Calculated properties

Compound & Space group & Case & Method & Remark & Result \\
\hline
Hf(NMe2)4 adsorbed on hydroxylated monoclinic HfO2(001), with 7.6 bridging OH per nm² & - & intact molecule, surface coverage 0.95 nm^-2 & r²SCAN+rVV10 & at best metastable, as a reacted form is lower in r2SCAN+rVV10 & length of the shortest adsorbate-to-surface N-Hf bond 2.36 Å; length of the shortest adsorbate-to-surface Hf-O bond 2.17 Å; largest Δr(Hf–N) upon adsorption 0.312 Å; largest Δr(C–N) upon adsorption 0.030 Å; largest Δr(C–H) upon adsorption -0.010 Å \\
free-standing (111) slab of polar orthorhombic (Pca21) ZrO2 with 5 cation layers & - & polar axis c, in-plane lattice relaxed, with areas as cut, with 1 × (OH⁻ added on the positive face and H⁺ added on the negative face) per 46 Å² cell & r²SCAN+rVV10 & not checked against measurements; sensitive to the arrangement of H; the k-mesh can miss a band edge & E_vac − E_CBM(bulk) at the positive polar face 2.11 eV; electron affinity E_vac − EC (bulk EC, surface with negative bound polarization charge) 2.14 eV \\
amorphous Ga2O3 & - & O atom (bonded to 4 Ga at 1.88 to 2.15 Å), defect-free, quenched sample 3 & HSE06 on r²SCAN geometries & such values missed their lab check; a learned potential made the glass & ¹⁷O quadrupole coupling constant (C_Q) 3.18 MHz \\
4H-SiC & - & F–N defect pair (F(i)–N(C)), 4H polytype, charge 0, on the C site with 4 Si at 1.89 Å, atom: N with 4 Si at 1.82 to 2.02 Å and 1 F at 2.21 Å, part of the defect & DFT-r2SCAN & - & net Bader charge on N in the ground state -2.26 e \\
LiYCu2P2 & P-3m1 & - & DFT-r2SCAN & - & lattice constant a 3.962 Å; length of lattice vector c 6.605 Å \\
O vacancy near the amorphous HfO2/amorphous Al2O3 interface & - & 5.0 Å into the amorphous Al2O3 from interface 1, total charge +2, reaction: H in the O vacancy + H on a nearby anion → the vacancy + H2 & HISS + transition-state theory with a kT/h prefactor & one path at one site in one model; not checked against measurements & base-10 logarithm of the zero-point-corrected forward rate in s⁻¹ at 125 °C -2.2; base-10 logarithm of the zero-point-corrected forward rate in s⁻¹ at 400 °C 4.2; base-10 logarithm of the reverse rate constant (s⁻¹) including zero-point energy at 125 °C 9.4; base-10 logarithm of the reverse rate constant (s⁻¹) including zero-point energy at 400 °C 11.1 \\
MoO2Cl2 + SiH2Cl2 → MoO2(SiHCl2)Cl + HCl (silylation, gas phase) & - & - & transition-state theory with Eckart tunneling on PBE0-D3(BJ)//ωB97X-D3(BJ) & not checked against measurements & log10 of the bimolecular rate constant in cm³/(molecule·s) at 100 °C (high-pressure limit) -35.5; log10 of the bimolecular rate constant in cm³/(molecule·s) at 200 °C (high-pressure limit) -31.1; log10 of the bimolecular rate constant in cm³/(molecule·s) at 300 °C (high-pressure limit) -28.1; log10 of the bimolecular rate constant in cm³/(molecule·s) at 400 °C (high-pressure limit) -26.1 \\
H loss from SiH3N(C(CH3)(NCH3))(CH3)* to give SiH2N(C(CH3)(NCH3))(CH3)* + H* on the Co/Si-terminated (100) facet of CoSi & - & - & optB88-vdW//rev-vdW-DF2 & the same calculation in rev-vdW-DF2 missed its lab check; it probably has a faster way to split & activation energy (Ea) relative to the adsorbed reactant state 0.07 eV; transition-state level on the energy profile, with the gas-phase reactant as zero -2.58 eV \\
gas-phase dissociation GaMe(OH)2 → GaMe(OH) + OH & - & - & PBE0-D3(BJ)//ωB97X-D3(BJ) & not checked against measurements & bond dissociation energy (BDE) at 0 K 4.32 eV \\
GeAsSe & Pnna, no. 52 & B at the Se position (B(Se)) & r²SCAN+rVV10 & - & shortest B–Ge bond length, q = -2 2.02 Å; B off-site displacement, q = -2 0.97 Å; shortest B–Ge bond length, q = -3 2.11 Å; B off-site displacement, q = -3 0.80 Å \\
V_O at the 180° (110) domain wall in orthorhombic Pca2_1 Hf0.5Zr0.5O2 & - & with the tetragonal pattern reversed and the polar layers in register, cations ordered in planes that alternate along c, charge +2, defect at (0.25, 0.25, 0.25) of the non-polar parent's cell, 4-fold O site, one defect per 74 Å² of wall & r²SCAN+rVV10 & not checked against measurements; uncorrected for its images' field, which can attract the wall & defect binding energy at the domain wall, where positive values favor binding 0.016 eV; abs(ΔE) between the two domains 0.163 eV \\
dissociative electron capture by gaseous SeCl(SH) to form the SeCl⁻ anion and neutral SH & - & - & ωB97M-V//ωB97X-D3(BJ) & not checked against measurements & thermodynamic threshold energy at 0 K -0.04 eV \\
gaseous CrO2H2 & - & name: dihydridodioxochromium & ωB97M-V//ωB97X-D3(BJ) & - & O 2p component of the MO emptied upon vertical ionization 98 %; root-mean-square orbital radius r_rms of the electron removed by vertical ionization 1.5 Å \\
the reaction Pt(CH3)3Cp(g) + 2 H2(g) → Pt(s) + CpH(g) + 3 CH4(g) & - & - & r²SCAN+rVV10//rev-vdW-DF2 & this method missed its lab check, putting depositions too far uphill & E_elec(products) − E_elec(reactants) -3.51 eV; Gibbs reaction energy at 200 °C, all gases at 1 bar each -3.89 eV; Gibbs reaction energy at 300 °C, all gases at 1 bar each -4.01 eV; Gibbs reaction energy at 400 °C, all gases at 1 bar each -4.12 eV \\
amorphous silicon oxycarbide with 9% C and no H (modelled as Si42C10O64) & - & reaction Si-O + HCl → Si-Cl + H-O of one molecule with one Si-O bond, at one 1.63 Å bond picked as typical, with the attacked Si bonded to 4 O, and the leaving O to 2 Si at an angle of 134° to the bond & r²SCAN on r²SCAN+rVV10 geometries & barely checked against measurements; the glass is a bond-switching model; probably about 0.2 eV too low, to judge by coupled cluster on molecules; the attacked bond doesn't fully break & energy of the transition state with respect to the separated reactants (free molecule and glass) 1.96 eV; energy barrier relative to the most stable pre-reaction complex at the bond 0.70 eV \\
polar orthorhombic (Pca21) ZrO2 with La on 6.25% of the cation sites and Nb on 6.25% of the cation sites & - & (001) film at -2% biaxial strain, one quasi-random Zr28La2Nb2O64 cell & r²SCAN+rVV10 & - & effective coordination number of oxygen 3.3; mean bond length around O 2.129 Å \\
MgCl2(10-14) surface & - & reaction Mg(NH3)2* + 2 Cl* → Mg vacancy + MgCl2(NH3)2(g) at a top Mg atom (originally bonded to 5 Cl), 1.56 nm² supercell & RPBE//r²SCAN+rVV10 & not checked against measurements; a state may be metastable & energy to desorb the etch product 1.09 eV \\
clean Si0.5Ge0.5(001)-2×1 & - & band of the wag of AsH2 bonded to Si (one mode per cell) at the reacting site after the step AsH3(g) → AsH2* + H* (at the two atoms of one dimer (bare Si and bare Si)), 2.5 nm² cell & DFT-PBEsol & not checked against measurements; the product may have lower forms & out-of-plane IR intensity per cell 3.1 km/mol \\
In2O3 (Ia-3) with Hf on 3.12% of the In sites (9.5×10²⁰ cm⁻³) & - & periodic array of neutral dopants, site beside 6 O, at the undoped r2SCAN lattice, site symmetry 2, no spin-orbit coupling & LAK on r²SCAN geometries & not checked against measurements; another form is close in energy, and other methods may prefer it & band velocity renormalization v/v_undoped at the Fermi surface (corrected for Brillouin-zone folding) 0.98; retained spectral weight (unfolded band, Fermi surface) 98 %; Hf-derived fraction of the band at the Fermi level EF 0.6 %; projected weight of the undoped band on the atom to be replaced, at the Fermi surface 1.7 % \\
CH3C(O)2CHC(CH2)O* → CH3C(O)2CC(CH2)O* + H* on Rh(211) & - & - & rev-vdW-DF2 & - & TS C···H distance (bond cleavage) 1.57 Å; rigid-slab imaginary frequency at the first-order saddle point, given as a positive number 802 cm-1; total net Bader charge of the adsorbed species in the TS geometry -1.34 e; ZPE correction to the forward barrier -0.17 eV \\
gas-phase protolysis Co(acac)2 + HCl → Co(acac)Cl + Hacac & - & Hacac: acetylacetone (enol), acac: acetylacetonate & PBE0-D3(BJ)//ωB97X-D3(BJ) & the same calculation in ωB97M-V missed its lab check on activation energies; the saddle lies below the separated products & Δ‡H at 298 K (quartet path, vs. separated reactants) -0.4 kJ/mol \\
Sr-site-substituted SrTiO3 in the perovskite structure (1 Ba per 4 f.u.) & - & (001) film clamped to the lattice of LaNiO3, space group Cmm2, pseudocubic axes a ≤ b & r²SCAN+rVV10 & not checked against measurements; for one orientation of the dopants & lattice constant a 3.806 Å; lattice parameter b 3.806 Å; length of lattice vector c 4.083 Å; volume per formula unit 59.14 Å³; mean bridging-anion bond angle between neighbouring octahedra 170.6 ° \\
a-In–Ga–Zn–O with cation ratio In:Ga:Zn = 10:1:1 & - & O atom (bonded to 4 In; 3.52 Å from the defect) at interstitial H (charge +1; as a hydroxyl; nearest metals In at 2.5 Å, In at 2.6 Å, In at 2.8 Å, In at 2.9 Å and In at 2.9 Å) & DFT-r2SCAN & not checked against measurements; a learned potential made the glass; the structure isn't a minimum in HSE06; includes a lasting rearrangement of the glass; without the cell's charged background, about 0.2 eV higher per unit of positive charge; with the core hole its sign may differ & initial-state O 1s core-level shift (CLS) from the mean O binding energy in the defect-free film 0.13 eV; ΔEB(O 1s, initial state) with respect to the same site in the defect-free cell -0.08 eV \\
diamond cubic Si & - & H–vacancy defect pair (H(i)–V(Si)), charge 0, spin 1/2, about Cs symmetry, nucleus: Si with 4 Si at 2.35 to 2.36 Å, 5.89 Å from the atom with the most spin & PBEsol on HSE06 geometries & - & Voronoi spin population of the atom 0.016 electrons \\
platinum silicide (Pt2Si) & I4/mmm, no. 139 & under uniaxial tension along [110], all other stress components relaxed & DFT-r2SCAN & - & transverse strain ε⊥ orthogonal to [001] and the load under an applied tensile strain of 1% 0.0 %; transverse strain ε⊥ orthogonal to [001] and the load under an applied tensile strain of 1.75% 0.0 %; transverse strain ε⊥ orthogonal to [001] and the load under an applied tensile strain of 2.1% 0.0 % \\
HCl* dissociation into Cl* and H* on CO-covered Ir(111) (CO coverage 5.8 nm⁻²) & - & supercell area of 1.03 nm² & optB88-vdW//rev-vdW-DF2 & the same calculation in rev-vdW-DF2 missed its lab check on clean surfaces' barriers & activation energy (Ea) relative to the adsorbed reactant state 0.09 eV; reverse activation barrier from the separately adsorbed products 0.96 eV \\
a-In–Ga–Zn–O with cation ratio In:Ga:Zn = 1:3:6 & - & In atom (neighbours O at 2.04, 2.09, 2.18, 2.18 and 2.42 Å; nearest metal Ga at 3.04 Å; 5.27 Å from the defect) at an O vacancy holding one H (charge 0; as H on metal; the missing O was bonded to 2 In, 1 Ga and 1 Zn; nearest metals In at 1.9 Å, Zn at 2.0 Å, Ga at 2.6 Å, In at 2.6 Å and Zn at 3.0 Å) & DFT-r2SCAN & a learned potential made the glass; this form is never the stable one in HSE06 & Ns↑ − Ns↓ in the atom's PAW sphere 0.005 electrons; p-orbital spin population in the atom's PAW sphere 0.005 electrons; d spin density integrated over the atom's PAW sphere 0.007 electrons \\
clean W(110) & - & dimethylbis(methylcyclopentadienyl)hafnium adsorbed on a full inhibitor layer of aniline (bound by aniline → C6H6N* + ½ H2; 2.0 per nm²), less one molecule per cell,, in-plane cell area 1.48 nm², pressure of the gas 10 Pa & transition-state theory on r²SCAN+rVV10 & not checked against measurements; with estimated vibrations & log10 θ_mol,eq (fractional, non-reactive) at 250 °C -0.2 \\
RuAl intermetallic & Pm-3m, no. 221 & free-standing 1.04 nm thick (100) film, 7 atomic layers, Al-terminated on both sides, ordered H adlayer of 5.6 atoms/nm² on the top surface & RPBE on rescaled r²SCAN geometries & - & Fermi-level DOS normalized per conductor atom 0.690 states/(eV atom) \\
bare amorphous InGaZnO4 substrate & - & Si atom (bonded to 3 H and N; Si-N 1.74 Å) of intact adsorbed trisilylamine, coverage = 0.86/nm2 & HSE06 ΔSCF on r²SCAN+rVV10 geometries & its lab check passed, but had no case like this; one small patch, and a learned potential made the glass; at best metastable, as a reacted form is lower & Si 2p3/2 binding energy (referenced to the vacuum level of the adsorbate-free surface, calibrated to one measured line) 107.08 eV \\
zinc-blende InP & F-43m & W on In's site, charge +1, 2 unpaired electrons, no free-carrier scattering, 1e20 defects/cm³ & PBEsol (partly with r²SCAN force constants) + T-matrix and Boltzmann transport & the same calculation in r2SCAN missed its lab check on dopants that give free carriers; the defect's scattering is probably a little low; leaves out scattering by the defect's spin or reorientation & phonon thermal conductivity kph at room temperature for a Casimir length of 20 nm 3.67 W/m·K; phonon thermal conductivity kph at room temperature for a Casimir length of 100 nm 8.16 W/m·K; phonon thermal conductivity kph at room temperature for a Casimir length of 1000 nm 16.5 W/m·K \\
B4 Al0.67Sc0.33N with 8.33% P occupancy of the anion site & - & fully relaxed Al32Sc16P4N44 supercell, one special quasi-random structure & r²SCAN+rVV10 & - & vL along c at constant D 8.99 km/s \\